Computed values

DFT-r2SCAN predicts that MoTaN [P4/nmm, #129] has a total magnetic moment per atom of 0.0 Bohr magnetons per atom.
r2SCAN+U gives Cu$_3$SrO$_4$ [Pmmm, #47] a total magnetic moment per atom of 0.0 Bohr magnetons per atom.
r2SCAN+rVV10 predicts that Nb$_2$TaSe$_5$ [P2$_1$/c, #14] (remark: the magnetic order is undecided) has a total magnetic moment per atom of 0.0 Bohr magnetons per atom.
DFT-HSE06 gives NaAlGe2P4 [I-4] a total magnetic moment per atom of 0.0 Bohr magnetons per atom.
r2SCAN+U+rVV10 predicts that VSn$_2$O$_5$ [P2$_1$/c, #14] has a total magnetic moment per atom of 0.0 Bohr magnetons per atom.
DFT-r2SCAN predicts that CuYOSe [P4/nmm, #129] has a total magnetic moment per atom of 0.0 Bohr magnetons per atom.
r2SCAN+U predicts that Sn$_4$Fe$_3$MnCd$_4$Cu$_4$O$_{20}$ [Pmm2, #25] has a total magnetic moment per atom of 0.0 Bohr magnetons per atom.
r2SCAN+rVV10 predicts that CoFe$_4$Nb$_4$Sb$_4$ [P$\bar{4}$3m, #215] has a total magnetic moment per atom of 0.2 Bohr magnetons per atom.
DFT-r2SCAN gives CuNi$_4$Li$_{12}$NaN$_6$ [P$\bar{3}$m1, #164] a total magnetic moment per atom of 0.0 Bohr magnetons per atom.
r2SCAN+U gives TiCrCuO$_4$ [P2$_1$, #4] a total magnetic moment per atom of 0.0 Bohr magnetons per atom.
r2SCAN+rVV10 gives GeSiS [Cmcm, #63] a total magnetic moment per atom of 0.0 Bohr magnetons per atom.
DFT-r2SCAN predicts that SrTiC [Cmme] (remark: the magnetic order is undecided) has a total magnetic moment per atom of 0.1 Bohr magnetons per atom.
r2SCAN+rVV10 gives ZrRuP2 [Pbcm] a total magnetic moment per atom of 0.0 Bohr magnetons per atom.
DFT-r2SCAN gives CuTa$_2$B$_2$ [C2/m, #12] a total magnetic moment per atom of 0.0 Bohr magnetons per atom.
DFT-HSE06 gives PdCeBa$_2$O$_6$ [Fm$\bar{3}$m, #225] a total magnetic moment per atom of 0.0 Bohr magnetons per atom.
DFT-r2SCAN gives Li3WO4(OH) [Cc] a total magnetic moment per atom of 0.0 Bohr magnetons per atom.
DFT-r2SCAN gives Ti$_2$MgSe$_3$ [P6$_3$/mmc, #194] a total magnetic moment per atom of 0.0 Bohr magnetons per atom.
DFT-r2SCAN gives Mn2PdGa [I4/mmm] a total magnetic moment per atom of 0.0 Bohr magnetons per atom.
r2SCAN+U gives TiInO$_3$ [P6$_3$/mmc, #194] (remark: the magnetic order is undecided) a total magnetic moment per atom of 0.1 Bohr magnetons per atom.
HSEsol predicts that NaK$_6$CsGe$_6$Si$_2$ [Pa$\bar{3}$, #205] has a total magnetic moment per atom of 0.0 Bohr magnetons per atom.
DFT-r2SCAN gives Ni$_{10}$Co$_{12}$GeB$_6$ [Fm$\bar{3}$m, #225] a total magnetic moment per atom of 0.7 Bohr magnetons per atom.
r2SCAN+U gives PdNiF$_4$ [P2$_1$/c, #14] a total magnetic moment per atom of 0.0 Bohr magnetons per atom.
r2SCAN+U+rVV10 gives WSnCoO$_6$ [Pbcn, #60] (remark: the magnetic order is undecided) a total magnetic moment per atom of 0.3 Bohr magnetons per atom.
DFT-r2SCAN gives DyK$_3$F$_6$ [Fm$\bar{3}$m, #225] (remark: 4f moments left out) a total magnetic moment per atom of 0.0 Bohr magnetons per atom.